formula; space group; method; result
Pd4AuZn5; P4/mmm; r²SCAN; DOS at E_F with SOC 0.24 per eV per atom
Na3Ba3SbAs2; P-62m; r²SCAN+rVV10; formation energy -1.08 eV atom⁻¹